Measurements on Mn4N (Pm-3m) find an ordered moment of 3.8 μB (for Mn, 1a site).
Task: estimate the AM05 result for Mn4N (Pm-3m).
Answer: N(E) within ~0.2 eV of E_F 0.974 states/eV per atom, spin polarization near the Fermi level 58.64 % and largest local spin magnetic moment μ_spin 2.438 μB